PbGeSi (P-1); vdW-DF2; density of states within about 0.4 eV of the Fermi energy 0.136 states/eV per atom